Simulation summary

Calculations on the etch step *ZrF4 + HF(g) → *ZrF4-F + H (on 1 O) (HF splitting its H-F bond) on fluorinated monoclinic ZrO2(-111), with 18.0 F per nm² (at a site with one Zr that starts bonded to O at 1.97, O at 1.99, O at 2.24, F at 2.02, F at 2.07, F at 2.16 and F at 2.36 Å, 1.33 nm² cell) with transition-state theory on HSE06-D3(BJ)//r2SCAN+rVV10 (remark: not checked against measurements; the surface is metastable, as it has a lower form) yield a log10(r/s⁻¹) for barrier crossing per vacant site from the gas at 1 Torr and 250 °C of -3.3, a log10(r/s⁻¹) for barrier crossing per vacant site from the gas at 1 Torr and 600 °C of -1.1, a base-10 logarithm of the first-order rate constant in s⁻¹ for reaction of the adsorbed reactant at 25 °C of -7.5, a base-10 logarithm of the first-order rate constant in s⁻¹ for reaction of the adsorbed reactant at 250 °C of 1.2 and a base-10 logarithm of the first-order rate constant in s⁻¹ for reaction of the adsorbed reactant at 600 °C of 5.8.